{"compound": "elementary step SiClF3* → SiClF2* + F* at the Co/Si-terminated (100) surface of CoSi", "method": "harmonic transition-state theory on RPBE//rev-vdW-DF2", "remark": "only an estimate, as no saddle converged; the reactant is unbound in this method, so this means little", "base-10 logarithm of the forward reaction rate constant in s⁻¹ at 200 °C": 3.0, "base-10 logarithm of the forward reaction rate constant in s⁻¹ at 300 °C": 4.6, "base-10 logarithm of the forward reaction rate constant in s⁻¹ at 400 °C": 5.7}
{"compound": "decomposition of adsorbed C2H5 to adsorbed CH3 and adsorbed CH2 on the Rh(111) surface", "method": "harmonic transition-state theory on r²SCAN+rVV10//rev-vdW-DF2", "remark": "the same calculation in rev-vdW-DF2 missed its lab check on barriers; the slab's lower magnetic state isn't used", "base-10 logarithm of the forward reaction rate constant in s⁻¹ at 200 °C": 3.5, "base-10 logarithm of the forward reaction rate constant in s⁻¹ at 300 °C": 5.2, "base-10 logarithm of the forward reaction rate constant in s⁻¹ at 400 °C": 6.3, "log10 of the reverse reaction rate per site in s⁻¹ at unit coverages and 300 °C": 3.2}
{"compound": "reaction Mo(C2H5)Cp2Cl* → Mo(C2H4)Cp2Cl* + H* on Mo(110)", "method": "harmonic transition-state theory on rev-vdW-DF2", "remark": "this method missed its lab check on barriers; the barrier may be far too high, as the path may not begin at the reactant's lowest pose; only an estimate, as no saddle converged", "base-10 logarithm of the forward reaction rate constant in s⁻¹ at 200 °C": 9.5, "base-10 logarithm of the forward reaction rate constant in s⁻¹ at 300 °C": 10.1, "base-10 logarithm of the forward reaction rate constant in s⁻¹ at 400 °C": 10.6}
{"compound": "the reaction Ni(tmeda)Cl2* + SiH3* → Ni(tmeda)Cl* + SiH3Cl* on Ni-terminated δ-Ni2Si(100) (axes b < a < c)", "system": "tmeda: tetramethylethylenediamine", "method": "harmonic transition-state theory on rev-vdW-DF2", "remark": "this method missed its lab check on barriers", "log10(kf/s⁻¹) at 200 °C, per site at unit coverages": 0.3, "log10(kf/s⁻¹) at 300 °C, per site at unit coverages": 2.6, "log10(kf/s⁻¹) at 400 °C, per site at unit coverages": 4.3, "log10 of the reverse reaction rate per site in s⁻¹ at unit coverages and 300 °C": -5.4}
{"compound": "the reaction AlF3* → AlF2* + F* on Al/Co-terminated CoAl(110)", "method": "harmonic transition-state theory on RPBE//rev-vdW-DF2", "base-10 logarithm of the forward reaction rate constant in s⁻¹ at 200 °C": 5.8, "base-10 logarithm of the forward reaction rate constant in s⁻¹ at 300 °C": 7.1, "base-10 logarithm of the forward reaction rate constant in s⁻¹ at 400 °C": 8.0, "log10 of the reverse reaction rate per site in s⁻¹ at unit coverages and 300 °C": 11.4, "common logarithm of the reaction probability per molecule striking the surface from the gas at 300 °C": -0.1}
{"compound": "reaction chain-C6* → CCCCC* + C* on Si-terminated tetragonal MoSi2(112)", "system": "chain-C6: a chain of bare carbon atoms", "method": "harmonic transition-state theory on optB88-vdW//rev-vdW-DF2", "remark": "the same calculation in rev-vdW-DF2 missed its lab check on barriers; the surface itself rearranges; only an estimate, as no saddle converged", "base-10 logarithm of the forward reaction rate constant in s⁻¹ at 200 °C": -5.2, "base-10 logarithm of the forward reaction rate constant in s⁻¹ at 300 °C": -1.9, "base-10 logarithm of the forward reaction rate constant in s⁻¹ at 400 °C": 0.4, "log10 of the reverse reaction rate per site in s⁻¹ at unit coverages and 300 °C": 4.6}
{"compound": "bond scission of adsorbed CH2CHCH that gives CH2CHC* and H* on ruthenium (0001)", "method": "harmonic transition-state theory on r²SCAN+rVV10//rev-vdW-DF2", "remark": "the same calculation in rev-vdW-DF2 missed its lab check on barriers", "base-10 logarithm of the forward reaction rate constant in s⁻¹ at 200 °C": 11.4, "base-10 logarithm of the forward reaction rate constant in s⁻¹ at 300 °C": 11.7, "base-10 logarithm of the forward reaction rate constant in s⁻¹ at 400 °C": 12.0, "log10 of the reverse reaction rate per site in s⁻¹ at unit coverages and 300 °C": 7.6}
{"compound": "elementary step CH3C(CH2)NH2* → CH3C(CH)NH2* + H* at the Al/Ni-terminated (110) surface of NiAl", "method": "harmonic transition-state theory on rev-vdW-DF2", "remark": "this method missed its lab check on barriers", "base-10 logarithm of the forward reaction rate constant in s⁻¹ at 200 °C": 5.5, "base-10 logarithm of the forward reaction rate constant in s⁻¹ at 300 °C": 6.5, "base-10 logarithm of the forward reaction rate constant in s⁻¹ at 400 °C": 7.2, "log10 of the reverse reaction rate per site in s⁻¹ at unit coverages and 300 °C": 7.4, "common logarithm of the reaction probability per molecule striking the surface from the gas at 300 °C": -2.9}
{"compound": "*CH2CH + *O → *CH2C + *OH on W(110)", "method": "harmonic transition-state theory on rev-vdW-DF2", "remark": "this method missed its lab check on barriers", "log10(kf/s⁻¹) at 200 °C, per site at unit coverages": -3.2, "log10(kf/s⁻¹) at 300 °C, per site at unit coverages": -0.3, "log10(kf/s⁻¹) at 400 °C, per site at unit coverages": 1.7, "log10 of the reverse reaction rate per site in s⁻¹ at unit coverages and 300 °C": 9.1}
{"compound": "the reaction SiClI3* → SiClI2* + I* on Si-terminated NiSi2(111)", "method": "harmonic transition-state theory on optB88-vdW//rev-vdW-DF2", "remark": "the same calculation in rev-vdW-DF2 missed its lab check on barriers", "base-10 logarithm of the forward reaction rate constant in s⁻¹ at 200 °C": 10.4, "base-10 logarithm of the forward reaction rate constant in s⁻¹ at 300 °C": 10.9, "base-10 logarithm of the forward reaction rate constant in s⁻¹ at 400 °C": 11.2, "log10 of the reverse reaction rate per site in s⁻¹ at unit coverages and 300 °C": -0.4, "common logarithm of the reaction probability per molecule striking the surface from the gas at 300 °C": -0.1}
{"compound": "bond scission of adsorbed CH2CHCH2 that gives CH2CCH2* and H* on iridium (111)", "method": "harmonic transition-state theory on RPBE//rev-vdW-DF2", "base-10 logarithm of the forward reaction rate constant in s⁻¹ at 200 °C": 8.7, "base-10 logarithm of the forward reaction rate constant in s⁻¹ at 300 °C": 9.3, "base-10 logarithm of the forward reaction rate constant in s⁻¹ at 400 °C": 9.8, "log10 of the reverse reaction rate per site in s⁻¹ at unit coverages and 300 °C": 8.8}
{"compound": "elementary step CH3N* → CH2N* + H* at the Al/Sc-terminated (111) surface of Al3Sc", "method": "harmonic transition-state theory on r²SCAN+rVV10//rev-vdW-DF2", "remark": "the same calculation in rev-vdW-DF2 missed its lab check on barriers", "base-10 logarithm of the forward reaction rate constant in s⁻¹ at 200 °C": 3.7, "base-10 logarithm of the forward reaction rate constant in s⁻¹ at 300 °C": 5.3, "base-10 logarithm of the forward reaction rate constant in s⁻¹ at 400 °C": 6.4, "log10 of the reverse reaction rate per site in s⁻¹ at unit coverages and 300 °C": 10.3}